Simulation summary

According to MACE-MPA-0 (machine-learned potential), cubic Co2GaGe [Fm-3m, no. 225] ((001) in-plane biaxial strain of +3%) has a volume per atom of 12 Å³ per atom.
According to GGA-PBEsol, orthorhombic Sr2Li2AsPO8 [Amm2, no. 38] has a volume per atom of 14 Å³ per atom.